DFT results

According to r²SCAN, Pt₃CoSi₄ [#8] has a ρ of 11.10 g/cm^3, a mean nearest-neighbor separation of 2.338 Å, a cell length a of 10.85 Å, a lattice parameter b of 7.048 Å, a c-axis lattice parameter of 5.917 Å and a lattice angle β of the conventional cell of 90.07 deg. At the vdW-DF-cx level, a neutral Sb-on-As antisite in In4Sb3As [P-43m] (32-atom cell, from the pure elements) (remark: doubtful: it includes the strain energy of another functional's geometry) shows a formation energy E_f of 0.23 eV.